Formula, Symmetry, Case, Theory, Remark, Result
OH-terminated α-cristobalite SiO2(101) with 4.9 single Si-OH groups per nm², -, "gain peak (mostly the C-C stretch of CH3 bonded to C; the higher in wavenumber of 2 such) in the infrared difference spectrum (after less before, reacting groups only, field normal to the surface, 20 cm-1 line width) of the step O-H* + Hf(NEtMe)4 → O-Hf(NEtMe)3* + HNEtMe, 1.6 nm² supercell", r²SCAN+rVV10, such values missed their lab check in r2SCAN+rVV10; the product may have lower forms, harmonic wavenumber 1071 cm-1
interstitial O near the interface of amorphous Al2O3 on amorphous InGaZnO4, -, "5.0 Å into the amorphous Al2O3 from interface 2, bonded to 1 O at charge +2, bonded to 3 Al at charge -2", DFT-HSE06, one site in one model; not converged with the cell's size; its depth differs with its charge; this method missed its lab check, effective correlation energy U (charge +1) -0.07 eV; effective correlation energy U (charge 0) 1.53 eV; effective correlation energy U (charge -1) -0.55 eV
Mg_5 cluster on the clean m-HfO2(-111) surface, -, adsorbed without reacting with the surface, r²SCAN+rVV10, this method missed its lab check, energy of the heaped or upright form less the flat-lying form 0.04 eV
outward diffusive transport of nitrogen at the aluminum termination of θ-CuAl2(001), -, "N overlayer of areal density 5.5 nm⁻² (4 atoms per cell), most weakly held atom rising from its optimal site 2.15 to 5 Å beneath the surface to its optimal site no more than 2.15 Å beneath it, remainder left adsorbed", r²SCAN+rVV10 + harmonic transition-state theory on rescaled rev-vdW-DF2 geometries and vibrations, not checked against measurements, log10 of the rate constant in s⁻¹ (200 °C) 0.9; log10 of the rate constant in s⁻¹ (300 °C) 3.0; log10 of the rate constant in s⁻¹ (400 °C) 4.5
Ca-site-substituted CaTiO3 in the perovskite structure (1 Mg per 8 f.u.), -, "zero stress, Pm, pseudocubic a ≤ b ≤ c", DFT (LDA), not checked against measurements; the perovskite cell's tilts and polarity may come from its cation order, mean bond angle at the anions that join octahedra 150.9 degrees; largest deviation of a cell angle from 90° 1.3 degrees
alpha-Ga2O3, R-3c, "interstitial Ni, charge +2, 2 unpaired electrons", DFT-HSE06, -, on-site force constant of Ni (softest direction) 18.0 eV/Å²; on-site force constant of Ni (intermediate direction) 18.0 eV/Å²; on-site force constant of Ni (stiffest direction) 25.4 eV/Å²
amorphous Ga-Zn oxide (Ga:Zn = 1:5), -, "Zn atom (bonded to 5 O; to 4 O without the defect; 2.48 Å from the defect) at interstitial H (charge -1; as a hydroxyl; nearest metals Zn at 2.3 Å, Zn at 2.4 Å, Zn at 2.5 Å, Ga at 2.5 Å and Zn at 2.7 Å)", DFT-r2SCAN, "such values missed their lab check; a learned potential made the glass; metals trap two of the electrons, and in HSE06 such forms are almost never as stable as charge +1; includes a lasting rearrangement of the glass", quadrupole coupling C_Q of ⁶⁷Zn 14.7 MHz; field-gradient asymmetry η 0.45
amorphous indium gallium zinc oxide with an atomic ratio of In:Ga:Zn = 2:3:1, -, "O atom (of a hydroxyl; neighbours Ga at 2.18 Å (which has 5 O), In at 2.21 Å (6 O), In at 2.45 Å (4 O); H at 0.971 Å; 0.97 Å from the defect) at interstitial H (charge -1; as a hydroxyl; nearest metals Ga at 2.5 Å, In at 2.7 Å, Ga at 2.9 Å, In at 2.9 Å and Ga at 3.1 Å)", LAK on r²SCAN geometries, "such values missed their lab check; a learned potential made the glass; metals trap two of the electrons, and in HSE06 such forms are almost never as stable as charge +1", quadrupole coupling C_Q of ¹⁷O -6.69 MHz; field-gradient asymmetry η 0.10
amorphous indium gallium zinc oxide with an atomic ratio of In:Ga:Zn = 1:3:6, -, "Ga atom (bonded to 4 O; 3.60 Å from the defect) at an O vacancy (charge 0; the missing O was bonded to 1 Ga and 3 Zn; nearest metals Ga at 1.6 Å, Zn at 1.6 Å, Zn at 2.1 Å, Zn at 2.4 Å and Ga at 3.4 Å)", DFT-r2SCAN, not checked against measurements; a learned potential made the glass; with the core hole its sign may differ, initial-state Ga 1s binding-energy shift (relative to its element's mean in the defect-free film) 0.06 eV; initial-state Ga 1s binding-energy shift (relative to the same atom without the defect) -0.05 eV
the reactant complex of the gas-phase ligand exchange InF3 + GeH4 → InHF2 + GeH3F, -, singlet, ωB97M-V//ωB97X-D3(BJ), not checked against measurements, enthalpy at 298 K relative to the separated reactants -32.2 kJ/mol
pyridine adsorbed on clean TiC(100), -, "adsorbed as the whole molecule, 0.82 per square nanometre", vdW-DF2, -, shortest bond from adsorbate N to surface Ti 2.43 Å
H-terminated Si(100)-(2×1) (one H per dimer atom), -, "band of the bend of CH bonded to two C and Hf (mixed with the C-C stretch of CH bonded to two C and Hf; the 3rd highest in wavenumber of 6 such; 6 modes per cell) at the reacting site after the step Si-H* + Hf(MeCp)2Me(OMe) → Si-Hf(MeCp)2(OMe)* + CH4, 1.2 nm² supercell", rev-vdW-DF2, the product may have lower forms, harmonic wavenumber (intensity-weighted mean) 1040 cm-1
gaseous SnMe3(NiPr2), -, name: (diisopropylamido)trimethyltin, ωB97M-V without VV10//ωB97X-D3(BJ), not checked against measurements, mean static electronic polarizability 23.7 Å³
the reaction Ru(acac)2(CO)2* → Ru(acac)2(CO)* + CO* on Ru(10-11), -, acac: acetylacetonate, harmonic transition-state theory on RPBE//rev-vdW-DF2, -, "log10 of the forward rate constant in s⁻¹ (200 °C) 12.2; log10 of the forward rate constant in s⁻¹ (300 °C) 12.4; log10 of the forward rate constant in s⁻¹ (400 °C) 12.6; log10 of the backward rate constant in s⁻¹ (300 °C, per site at unit coverages) 3.5; log10 of the reaction probability per collision from the gas (300 °C) -6.6"
zinc-blende InAs, -, "Cd replacing In (Cd_{In}), charge state -1, free-carrier scattering neglected", PBEsol (partly with r²SCAN force constants) + T-matrix and Boltzmann transport, the same calculation in r2SCAN missed its lab check on dopants that give free carriers; the defect's scattering is probably a little low; the host's gap nearly or wholly closes in this functional, threshold defect concentration (lowering the lattice thermal conductivity at 300 K by 10%) 5.4e+19 cm⁻³
layered hexagonal ZnO (flatness imposed) with an Se content of 8.33% on the anion sublattice, -, unstrained Zn48O44Se4 supercell, DFT (LDA), not checked against measurements, lattice constant a 3.412 Å; lattice constant c 4.634 Å
fluorinated bixbyite Y2O3(111) at a bridging F coverage of 3.1 nm⁻², -, "F atom (in C5HF6O2; bonded to C, and to Y of the surface) of reacted hexafluoroacetylacetone (enol) (split into C5HF6O2 (on Y) and H (on O)), adsorbate coverage of 0.52 per nm²", HSE06 ΔSCF on r²SCAN+rVV10 geometries, "its lab check passed, but had no case like this; other products may be lower", "core-level F 1s binding energy (from the vacuum level of the adsorbate-free surface, calibrated to one measured line) 693.34 eV"
amorphous indium gallium oxide with an atomic In:Ga ratio of 1:5, -, "In atom (bonded to 6 O; 3.90 Å from the defect) at an O vacancy (charge 0; the missing O was bonded to 3 Ga; nearest metals Ga at 1.9 Å, Ga at 2.2 Å, Ga at 2.4 Å, Ga at 2.6 Å and Ga at 3.9 Å)", DFT-r2SCAN, not checked against measurements; a learned potential made the glass; with the core hole its sign may differ, initial-state In 1s binding-energy shift (relative to its element's mean in the defect-free film) -0.02 eV; initial-state In 1s binding-energy shift (relative to the same atom without the defect) 0.17 eV
bare Rh(111), -, "ordered monolayer of the phosphonic acid C8H19O3P (R-PO(OH)2 → RPO3* + H2, R = octyl), 4.02 molecules per nm², 1 per cell", optB88-vdW on rev-vdW-DF2 geometries, not checked against measurements, "reaction energy per molecule (from the uncoated surface and the gas, negative if favourable) -1.77 eV"
wurtzite AlN, P63mc, "Si-N pair (Si_{Al}–N_{i}), charge -1, spin 1/2, about C1 symmetry, nucleus: Al with 5 N at 1.92 to 2.08 Å, 2.94 Å from the atom with the most spin", DD-PBE0 on HSE06 geometries, this charge is never the stable one, quadrupole coupling eQVzz/h of ²⁷Al -2.21 MHz; net spin on the atom (in its Voronoi cell) 0.011 electrons
clean copper (110) surface, -, "ordered monolayer of the phosphonic acid C4H11O3P (R-PO(OH)2 → RPO3H* + ½ H2, R = butyl)", rev-vdW-DF2, "not checked against measurements; a thicker slab binds a little more weakly; a small difference, which magnifies errors", "reaction energy per added molecule (on going from 3.19 to 3.72 per nm², negative if favourable) -2.7 eV; reaction energy per added molecule (on going from 3.72 to 4.46 per nm², negative if favourable) -2.3 eV"
"wet-etch step in which H2O2 cleaves the In-N bond of In(OH)F(H2O)-NHIn(OH)2(H2O), a cluster representing InN, in water without breaking its own O-O bond", -, "explicit solvation by 3 further H2O, 1 mol dm⁻³ etchant, mechanism in which the metal first coordinates the new ligand", r²SCAN-D4/SMD//B3LYP-D4, "this method missed its lab check; the change with temperature is unreliable; the metal has fewer neighbors than in many solids, so may react far more easily than its film; the metal may hold too few waters; ωB97M-V's barriers on metals are below measured ones; forms with a further bridge, which can be much lower, were left out", "log10 of the Eyring rate per bond in s⁻¹ (80 °C, 1 mol/L of etchant) 3.4"
Si in place of Ga at the 180° domain wall on (11-20) in wurtzite GaN, -, "the armchair inversion boundary, charge +1, one defect per 114 Å² of wall, wall moving held flat", r²SCAN on r²SCAN+rVV10 geometries, "not checked against measurements; uncorrected for its images' field, which can attract the wall", barrier for the wall to step through the defect (easier direction) 2.807 eV; barrier for the wall to step through the defect (harder direction) 2.807 eV; highest overall climb for the wall to pass the defect (easier direction) 2.807 eV; highest overall climb for the wall to pass the defect (harder direction) 2.807 eV
S on the Ni site at the CSL interface between Si-terminated NiSi2(111) and Si-terminated 3C-SiC(111), -, "1.13 nm² of interface per solute atom, surface cell ratio 9:13, relative rotation 13.9°, residual SiC strain 2.9% / 2.9%", DFT-PBEsol, "the same calculation in r2SCAN missed its lab check; an idealized interface, with no sites tried inside the SiC; the conductor would break within itself first", Rice-Wang change in the work of separation per solute atom (negative if embrittling) (solute on the NiSi2 fracture surface) -1.55 eV